Simulation summary

β-Si3N4(10-10) slab with 0.8 HCl adsorbed per nm² of its initially bare face, 1.32 nm² cell by r2SCAN+rVV10 (remark: a rebuilt layer, which a real surface needn't reach) -> surface-modification-induced change in vacuum level relative to the electrostatic potential at the slab center -0.15 eV
bond cleavage in adsorbed CH2CH yielding C2H2* + H* on the Mo/Si termination of tetragonal MoSi2(110) by optB88-vdW//rev-vdW-DF2 (remark: not checked against measurements) -> reaction energy with each species adsorbed separately -0.38 eV
amorphous GeS2, reaction Ge-S + H2O → Ge-OH + H-S of one molecule with one Ge-S bond, at one 2.23 Å bond picked as typical, with the attacked Ge bonded to 4 S, and the leaving S to 2 Ge at an angle of 109° to the bond by PBE0-D3(BJ) on r2SCAN+rVV10 geometries (remark: barely checked against measurements; a learned potential made the glass; other bonds change too; probably about 0.2 eV too low, to judge by coupled cluster on molecules; includes the molecule's move from another atom, where it may react more easily) -> reaction barrier measured from the molecule's most stable state beside the bond 1.13 eV
CoSi (cobalt silicide) (P2_13), randomly distributed substitutional Si on Co sites, 12.0 per 100 lattice sites, or 24% of the Co sites by r2SCAN on PBEsol geometries (remark: the lattice partly rebuilt itself on relaxing; a cell changed shape, which a film might not allow; not fully relaxed) -> approx. Co share of PDOS(EF) 85 %, approx. Si share of PDOS(EF) 15 %
decomposition of surface-bound SiCl3CH3 to SiCl2CH3* and Cl* on Ru/Si-terminated CsCl-type RuSi (110) by rev-vdW-DF2 (remark: DFT didn't follow the whole path) -> r(Si···Cl) of the scissile bond in the transition structure 2.23 Å, magnitude of the imaginary frequency at the transition state in the rigid-slab approximation 89 cm⁻¹, q_Bader(ads) at the TS -0.18 e, ZPE correction to the forward barrier -0.02 eV
polar o-phase (Pca21) HfO2 containing uncompensated O vacancies at a site concentration of 1.56%, clamped to the polar phase's (111) plane at 0% biaxial strain, in its own lowest orientation, Hf32O63 cell by DFT (LDA) (remark: not checked against measurements) -> energy relative to the polar orthorhombic Pca2_1 film 0.0 meV per formula unit
bare wurtzite ZnO(10-10), N atom (in C4H12HfN2; bonded to 2 C and Hf, and to Zn of the surface; one of 2 alike) of the adsorbed product of the step Hf(NMe2)3* → Hf(NMe2)2* + NMe2* (earlier: Hf(NMe2)4 dissociates at its bond to NMe2), coverage 0.75 per nm² by HSE06 ΔSCF on r2SCAN+rVV10 geometries (remark: not checked against measurements; the product may have lower forms) -> N 1s CLS vs. the N site with one Hf and 2 C as bonded neighbours in gas-phase TDMAHf 0.42 eV
amorphous HfO2 with 6.7×10¹⁴ OH/cm², reaction O-H* + Ru(tmm)(CO)3 → O-Ru(CO)3(tmm·H)* (Ru(tmm)(CO)3 = tricarbonyl(trimethylenemethane)ruthenium) at a full inhibitor layer of bis(dimethylamino)dimethylsilane (bound by SiMe2(NMe2)2 + H* → SiC4H12N* + C2H7N; 1.7 per nm²), less one molecule per cell,, 1.19 nm² cell, gas at 10 Pa by transition-state theory on r2SCAN+rVV10 (remark: not checked against measurements; one patch of a glass that a learned potential made; with estimated vibrations) -> Arrhenius activation energy referenced to the adsorbed state at 250 °C 1.64 eV, log10 of the pre-exponential factor for the reaction from the adsorbed state in s⁻¹ at 250 °C 11.6, log10 of the forward rate constant from the adsorbed state (s⁻¹) at 250 °C -4.1, log10(k_rev/s⁻¹) at 250 °C 2.1, log₁₀ of the forward reaction rate per surface site (s⁻¹) at 250 °C, back reaction ignored -8.3
Al2O3, recoiling Al atom, corundum structure, bonded to 6 O, 190-atom cell at 0 K, kicked along [1 -0.81 -0.19 -0.49], 39° from pointing at a bonded neighbour, on a line that passes 0.7 Å from the Al atom 3.1 Å ahead, one trajectory after a recoil of 56.3 eV by r2SCAN molecular dynamics -> instantaneous KE of the primary recoil (t = 3.37 fs) 50.94 eV, instantaneous KE of the primary recoil (t = 5.09 fs) 45.06 eV, instantaneous KE of the primary recoil (t = 7.52 fs) 39.39 eV, instantaneous KE of the primary recoil (t = 10.82 fs) 30.58 eV, instantaneous KE of the primary recoil (t = 16.24 fs) 10.20 eV, instantaneous KE of the primary recoil (t = 24.61 fs) 0.80 eV
low-density a-InGaZnO4 (ρ = 4.75 g/cm³), 8 non-hydroxyl O atoms (those within 4 Å of the defect) at interstitial H (charge +1; as a hydroxyl; nearest metals In at 2.7 Å, In at 2.8 Å, Zn at 2.9 Å, In at 3.2 Å and In at 3.6 Å) by DFT (r2SCAN) (remark: not checked against measurements; a learned potential made the glass; includes a lasting rearrangement of the glass; without the cell's charged background, about 0.2 eV higher per unit of positive charge) -> mean O 1s ΔBE (initial state, same atoms, defective minus defect-free) 0.14 eV
the aqueous reaction HBr + GaCl2(AsH2)(H2O) → AsH3 + GaBrCl2(H2O), undissociated molecules at 1 mol/L in pure water, no explicit solvent by ωB97M-V/SMD//B3LYP-D4 (remark: checked against only a few measurements) -> G(products) − G(reactants) at 25 °C -60.6 kJ/mol, electronic energy of reaction -60.6 kJ/mol
gas-phase dissociative ionization e⁻ + Ag(MeCp) → Ag⁺ + MeCp + 2 e⁻ by B2GP-PLYP-D3(BJ)//ωB97X-D3(BJ) (remark: not checked against measurements) -> thermochemical onset at 0 K 9.08 eV
two-atom system of uncharged Ga and Bi in free space, lowest electronic state found, spin-unrestricted by scalar-relativistic r2SCAN -> ⟨S²⟩ value at R = 0.8 Å 0.00, ⟨S²⟩ value at R = 0.9 Å 0.00, ⟨S²⟩ value at R = 1 Å 0.00, ⟨S²⟩ value at R = 1.1 Å 0.00, ⟨S²⟩ value at R = 1.2 Å 0.00, ⟨S²⟩ value at R = 1.3 Å 0.00
gas-phase reaction Al(CH3CH(CH2)CH3)Cl2 → AlHCl2 + CH3C(CH2)CH3 by rev-vdW-DF2//PBE0-D3(BJ) (remark: the same calculation in ωB97M-V missed its lab check) -> 298 K enthalpy of reaction 102.4 kJ/mol
ordered Si0.5Ge0.5 (F-43m), primary Si recoil, bonded to 4 Ge, 144-atom cell at 0 K, kicked along [0.27 -0.77 1], 48° from pointing at a bonded neighbour, on a line that passes 1.0 Å from the Si atom 3.8 Å ahead, one trajectory after a recoil of 11.9 eV by r2SCAN molecular dynamics -> instantaneous KE of the primary recoil (t = 416.84 fs) 0.13 eV
gas-phase reaction Ge(iBu)4 → GeH(iBu)3 + Me2C=CH2 by ωB97M(2)//PBE0-D3(BJ) (remark: not checked against measurements) -> one-step activation enthalpy at 298 K 355.4 kJ/mol
dissociative electron attachment to gas-phase SeBr(NH2) yielding Br⁻ and Se(NH2) by CCSD(T)//ωB97X-D3(BJ) (remark: not checked against measurements) -> thermochemical onset at 0 K -1.19 eV
HfF4(100), top Hf atom (originally bonded to 6 F) carrying 3 CH3 (the surface has 3 F fewer), 1.52 nm² cell by r2SCAN+rVV10 -> net Bader charge on the Hf atom 2.58 e, Q_Bader(ligands, total) -1.56 e, outward relaxation of the Hf atom 0.23 Å, shortest bond distance from the Hf atom to the surface 2.09 Å, Nb(Hf–surface), remaining 4
gaseous GeHI3⁺, doublet, rearranged, cation of: triiodogermane by ωB97X-D3(BJ) -> zero-point energy 0.282 eV, lowest harmonic vibrational frequency 63 cm⁻¹, ω_max (harmonic) 2252 cm⁻¹
H_i in a-In-Ga-Zn-O (In:Ga:Zn = 2:3:1), 174-atom sample no. 8, Fermi level at the conduction band minimum, against ½H2 by hybrid DFT (HSE06) (remark: a learned potential made the glass; not checked against measurements) -> min. E_f over sites (charge state +1) -0.96 eV, energy of formation at the most favourable site (charge -1, only the hydride included at -1) 0.55 eV, minimum E_form over sites (q = -1, hydroxyl next to 2 trapped electrons) -0.07 eV
reaction of H3O⁺(aq) with the SiO2 model cluster Si(OH)3-OSi(OH)3 that hydrolyzes the Si–O bond, 1 further explicit water, etchant at 1 mol/L, associative path by LC-ωPBE-D3(BJ)/SMD//B3LYP-D4 (remark: this method missed its lab check; the change with temperature is unreliable; with so few waters the separated reactants lie too high, so the etchant seems too reactive) -> per-bond log10 TST rate (rate in s⁻¹) for 1 M etchant at T = 80 °C -1.1, per-bond log10 TST rate (rate in s⁻¹) for 1 M etchant at T = 160 °C 0.0
bond scission in a free IrF(CO)3 molecule to form IrF(CO)2 and CO by PBE0-D3(BJ)//ωB97X-D3(BJ) (remark: not checked against measurements) -> BDE(0 K) 1.48 eV
elementary step cyclo[CH2CH2CHCHCH2CHCHCH]* + O* -> cyclo[CH2CHCHCH2CHCHCHCH]* + OH* on the Cu(111) surface by rev-vdW-DF2 (remark: not checked against measurements) -> reaction energy with each species adsorbed separately -0.23 eV
H-covered Ru(0001) (θ = 1 ML, fcc sites), O atom (in HO4Ru; bonded to H and Ru) of reacted RuO4 (turned into HO4Ru (with H from the slab, on Ru)), coverage 0.99 per nm² by RPBE ΔSCF on r2SCAN+rVV10 geometries (remark: not checked against measurements; other products may be lower) -> O 1s XPS chemical shift referenced to O bonded to Ru in the free RuO4 molecule after addition of the adsorbate-free surface's work function -3.68 eV
gas-phase ion-pair formation e⁻ + TiCl3(OtBu) → TiCl2(OtBu)⁺ + Cl⁻ + e⁻ by B2GP-PLYP-D3(BJ)//ωB97X-D3(BJ) (remark: not checked against measurements) -> thermochemical onset at 0 K 8.33 eV
clean (110) surface of tungsten, reaction [C2H5S]* + Hf(NMe2)4 → NMe2* + [C2H5S]Hf(NMe2)3 (Hf(NMe2)4 = tetrakis(dimethylamido)hafnium) at a full inhibitor layer of diethyl sulfide (bound by Et2S → C2H5S* + C2H5*; 2.7 per nm²), 1.48 nm² cell by optB88-vdW//r2SCAN+rVV10 (remark: not checked against measurements) -> reaction energy with the products still adsorbed, referenced to the separated reactants 1.33 eV, reaction energy from the separated reactants to the separated products 2.01 eV
wurtzite AlN doped with 33.3% Y on the cation sites, (0001) film at -1% biaxial strain, one quasi-random Al32Y16N48 cell by r2SCAN+rVV10 (remark: not checked against measurements) -> ε11^S (static, ⊥ c) 10.32, static relative permittivity εr along c at constant strain 13.17
a free-standing (100) film of 6 cation layers cut from β (C2/m) Ga2O3, indexed on a 12.2 × 3.0 × 5.8 Å cell, 2×1 cell, with 4 H2O taken up on each face per 35 Å² cell by one-shot HSE06 on r2SCAN+rVV10 orbitals and geometries (remark: the same calculation in r2SCAN+rVV10 missed its lab check) -> surface energy γ (mean of both faces, relative to the crystal and free H2O at 0 K) -0.47 J/m², binding energy per adsorbed H2O relative to the pristine film (negative for favorable binding) -0.559 eV
gas-phase reaction W(iPr)Cl5 → WCl5 + iPr by a collision-limit estimate on ωB97M-V//PBE0-D3(BJ) (remark: not checked against measurements; spin-orbit coupling is treated only roughly; at the collision or kT/h limit) -> upper-bound log10 k(p→∞) at 300 °C, with k in s⁻¹ 13.1, upper-bound log10 k(p→∞) at 400 °C, with k in s⁻¹ 13.1
reaction Ti(N(CH3)2)3(Cp)* → Ti(CH3NCH2)(N(CH3)2)2(Cp)* + H* on Al-terminated Al3Ti(110) by rev-vdW-DF2 -> r(C···H) of the scissile bond in the transition structure 1.57 Å, magnitude of the imaginary frequency at the transition state in the rigid-slab approximation 1141 cm⁻¹, q_Bader(ads) at the TS -1.19 e, ZPE correction to the forward barrier -0.19 eV
vacant O site near the boundary between non-crystalline HfO2 and non-crystalline Al2O3, 3.1 Å into the amorphous Al2O3 from interface 2, at a site bonded to 3 Al by TASK (remark: one site in one model; a metastable level in HSE06; the defect moves or rebonds away from this site; not converged with the cell's size; a lower structure may be missing; the same calculation in HSE06 missed its lab check) -> (+2/+1) charge transition level above the a-HfO2 VBM 3.89 eV
the reaction MoOCl* → MoO* + Cl* on Mo(111) by r2SCAN+rVV10//rev-vdW-DF2 (remark: the same calculation in rev-vdW-DF2 missed its lab check) -> reaction barrier measured from the adsorbed reactant 0.37 eV